{"compound": "amorphous InGaZnO4", "system": "In atom (bonded to 5 O and 1 H; to 6 O without the defect; 1.92 Å from the defect) at an O vacancy holding one H (charge +1; as H on metal; the missing O was bonded to 1 In, 1 Ga and 2 Zn; nearest metals Zn at 2.1 Å, Ga at 2.1 Å, In at 2.1 Å, Zn at 2.3 Å and Zn at 3.3 Å)", "method": "LAK on r²SCAN geometries", "remark": "such values missed their lab check, which had only other elements; a learned potential made the glass; the sign means little, as η is near 1", "quadrupole coupling constant C_Q of ¹¹⁵In [MHz]": -127}
{"compound": "amorphous In-Ga-Zn oxide (In:Ga:Zn = 5:1:3)", "system": "In atom (with a share of the trapped electrons; neighbours O at 2.11, 2.16, 2.20 and 2.42 Å; nearest metal In at 2.92 Å; 1.77 Å from the defect) at an O vacancy (charge 0; the missing O was bonded to 3 In and 1 Zn; nearest metals In at 1.7 Å, In at 1.8 Å, In at 2.7 Å, Zn at 2.7 Å and In at 3.6 Å)", "method": "HSE06 on r²SCAN geometries", "remark": "such values missed their lab check, which had only other elements; a learned potential made the glass; the sign means little, as η is near 1", "quadrupole coupling constant C_Q of ¹¹⁵In [MHz]": 199, "EFG asymmetry parameter η": 0.93}